Computed values

## MgIrBi [F-43m]
r2SCAN+rVV10 results
density: 10.94 g/cm³
cohesive energy: 4.15 eV/atom
states at Fermi level: 0.67 per eV per atom

## LiMgGeSi2N5 [P2_1]
DFT (r2SCAN) results
density: 3.68 g/cm³
energy above competing phases: 96 meV/atom
cohesive energy: 5.04 eV/atom